Crystal  Space group  Case  Method  Remark  Result
NiTiGe2  P4/nmm  (100) surface plane, 3.7 Å thick  MACE-MPA-0 (machine-learned potential)  -  surface formation energy 1.07 J/m^2
Zn5Pd6Fe  C2/m  (100) surface plane, 19.6 Å thick  DFT-r2SCAN  -  N(E) within ~0.2 eV of EF 0.386 states/eV per atom; spin polarization near the Fermi level -26.65 %; maximum site-projected spin moment 3.391 μ_B
cinnabar-type mercury selenide  P3221  Re replacing Hg, 1 of 12 replaced  DFT-HSE06  doubtful: the run may have ended in a false, metastable or unconverged electronic or spin state  calculated gap between the highest occupied and lowest unoccupied levels 0.000 eV
ScMnGe  I4/mmm  -  DFT-PBEsol  without LO-TO splitting  highest phonon wavenumber at q = 0 (without LO–TO splitting) 291 cm-1
InPd3Sr2Ge4  C222  Si replacing Ge (site 2 of 3), 1 of 12 replaced  MS0  -  N(E) within ~0.4 eV of EF 0.407 states/eV per atom
In4Cu3Ni5  P3m1  Sn replacing In (next to 3 Cu, 3 In and 8 Ni), 1 of 12 replaced  PET-OMat-S (machine-learned potential)  -  energy of substitution -0.14 eV
Al2Se2S  P1  -  DFT-r2SCAN  -  mh* (harmonic average over directions) 1.029 m0; E_mix (ref. Al2S3 and Al2Se3, both Imm2) 5.299 meV per atom
SnGe5  Cm  -  DFT-r2SCAN  -  lattice parameter along the a axis 15.33 Å; b-axis length 4.102 Å; lattice constant c 9.820 Å
CaPS3  -  Se replacing P in a sheet, 1 of 6 replaced  DFT-HSE06  doubtful: the cell's symmetry or starting geometry may have kept it from a lower structure  calculated widest band gap in the vicinity of the Fermi level 1.115 eV; calculated gap between the highest occupied and lowest unoccupied levels 1.115 eV; maximum site-projected spin moment 0.160 μ_B
VSr3Si2O8  P-3m1  -  DFT-r2SCAN  -  maximum site-projected spin moment 2.354 μ_B
Co2Fe2Mn3  R-3m  -  PBEsol+DMFT  -  largest paramagnetic-state d-shell local moment at long times 0.675 μ_B; largest instantaneous d-electron local moment 2.146 μ_B; ratio of the quasiparticle effective mass to the band mass 1.774
Cu2CaO3  Pmmn  Au replacing Cu, 1 of 16 replaced  DFT-HSE06  doubtful: the cells may differ in a second way, such as a distortion that only some of them made, so their differences needn't come from the stated change  energy of substitution 0.41 eV
NbZr2  -  slab cut parallel to the (100) plane, thickness ≈ 8 Å  DFT (LDA)  -  N(E) within ~0.2 eV of EF 1.416 states/eV per atom
ordered ScZrFeSi1.5Ge0.5  Cm  -  MS0  -  N(E) within ~0.4 eV of EF 0.604 states/eV per atom
MoZrTi2C4  R3m  neutral Mo-on-Zr antisite defect, 32-atom supercell, referenced to the pure elements  DFT-HSE06  doubtful: it includes the strain energy of another functional's geometry  formation energy 2.21 eV
CaPb  P4/mmm  (110) surface, 12.6 Å film  DFT-HSE06  -  calculated VBM–CBM gap 0.00 eV